Simulation summary

formula, symmetry, method, result
Pt₂NiCu₅, P-4m2, GGA-PBEsol, elastic constant C33 258.9 GPa; elastic constant C44 108.3 GPa; Poisson's ratio (Hill average) 0.344
Y₄NbN₅, I4, GGA-PBEsol, elastic constant C33 250.7 GPa; elastic constant C44 124.2 GPa; Poisson's ratio (Hill average) 0.191; longitudinal speed of sound in a polycrystal 7.272 km/s; transverse speed of sound in a polycrystal 4.496 km/s; elastic Debye temperature 622.8 K
Nb6Mn7, R-3m, GGA-PBEsol, elastic constant C33 368.2 GPa; elastic constant C44 68.47 GPa; Poisson's ratio (Hill average) 0.354; longitudinal speed of sound in a polycrystal 6.299 km/s; transverse speed of sound in a polycrystal 2.992 km/s; elastic Debye temperature 419.1 K
SrRh₂Ga₂, I4/mmm, GGA-PBEsol, elastic constant C33 112.6 GPa; elastic constant C44 37.82 GPa; Poisson's ratio (Hill average) 0.296; longitudinal speed of sound in a polycrystal 4.298 km/s; transverse speed of sound in a polycrystal 2.311 km/s; elastic Debye temperature 289.0 K
Ti₄CuGaN₂, P-6m2, GGA-PBEsol, elastic constant C33 285.9 GPa; elastic constant C44 36.00 GPa; Poisson's ratio (Hill average) 0.326; longitudinal speed of sound in a polycrystal 6.627 km/s; transverse speed of sound in a polycrystal 3.366 km/s; elastic Debye temperature 485.1 K
ScZrSe₃, P-6c2, r²SCAN, elastic constant C33 138.4 GPa; elastic constant C44 42.00 GPa; Poisson's ratio (Hill average) 0.194; longitudinal speed of sound in a polycrystal 4.324 km/s; transverse speed of sound in a polycrystal 2.663 km/s; elastic Debye temperature 301.8 K
Mg₂Y₃In, P4/mmm, GGA-PBEsol, elastic constant C33 67.89 GPa; elastic constant C44 50.94 GPa; Poisson's ratio (Hill average) 0.262; longitudinal speed of sound in a polycrystal 4.428 km/s; transverse speed of sound in a polycrystal 2.516 km/s; elastic Debye temperature 280.5 K
Ti₂WGe₂, P4/mbm, GGA-PBEsol, elastic constant C33 239.4 GPa; elastic constant C44 123.1 GPa; Poisson's ratio (Hill average) 0.273; longitudinal speed of sound in a polycrystal 5.754 km/s; transverse speed of sound in a polycrystal 3.214 km/s; elastic Debye temperature 430.2 K
Cs₅AuP₂, R-3m, r²SCAN, elastic constant C33 44.37 GPa; elastic constant C44 3.59 GPa; Poisson's ratio (Hill average) 0.342; longitudinal speed of sound in a polycrystal 2.344 km/s; transverse speed of sound in a polycrystal 1.149 km/s; elastic Debye temperature 114.0 K
ordered K₀.₅Na₀.₅Sr₀.₅Ca₀.₅Br₃, R3, GGA-PBEsol, elastic constant C33 25.06 GPa; elastic constant C44 9.12 GPa; highest zone-centre vibration of the computed cell 189.0 cm⁻¹; energy of mixing from KNaSr2Br6 and KNaCa2Br6 in the R3 structure 2.614 meV/atom; Poisson's ratio (Hill average) 0.348; longitudinal speed of sound in a polycrystal 3.020 km/s
SrIrCoO₆, P312, SG4, elastic constant C33 104.6 GPa; elastic constant C44 34.89 GPa; Poisson's ratio (Hill average) 0.324; longitudinal speed of sound in a polycrystal 5.037 km/s; transverse speed of sound in a polycrystal 2.569 km/s; elastic Debye temperature 364.9 K
V₄Mo₅, I4/mmm, GGA-PBEsol, elastic constant C33 440.3 GPa; elastic constant C44 74.26 GPa; Poisson's ratio (Hill average) 0.325; longitudinal speed of sound in a polycrystal 6.504 km/s; transverse speed of sound in a polycrystal 3.311 km/s; elastic Debye temperature 456.3 K